Calculated properties

r²SCAN run on TbBe13 in Fm-3c finished: unscreened plasma energy of the conduction electrons = 4.22 eV, position of the lowest plasmon resonance = 17.61 eV, solar absorptance of an opaque sample = 46 %, visible transmittance T_vis at a film thickness of 10 nm = 29 %, interband ε_2 averaged over 800–2500 nm = 19
r²SCAN run on Ir2P in Fm-3m finished: unscreened plasma energy of the conduction electrons = 7.94 eV, position of the lowest plasmon resonance = 10.63 eV, solar absorptance of an opaque sample = 35 %, visible transmittance T_vis at a film thickness of 10 nm = 45 %, interband ε_2 averaged over 800–2500 nm = 11
r²SCAN+rVV10 run on BiCuHf in I4/mmm, no. 139 finished: unscreened plasma energy of the conduction electrons = 3.55 eV, minimum unscreened plasma energy over polarizations = 1.16 eV, position of the lowest plasmon resonance = 14.08 eV, LSPR quality factor −ε′/ε″ (λ = 633 nm) = 0.22, solar absorptance of an opaque sample = 42 %, visible transmittance T_vis at a film thickness of 10 nm = 22 %
r²SCAN run on NiRh₄TiZn₂ in P4/mmm, no. 123 finished: unscreened plasma energy of the conduction electrons = 3.03 eV, minimum unscreened plasma energy over polarizations = 2.61 eV, position of the lowest plasmon resonance = 13.50 eV, solar absorptance of an opaque sample = 39 %, visible transmittance T_vis at a film thickness of 10 nm = 14 %, hyperbolic bandwidth = 0.00 eV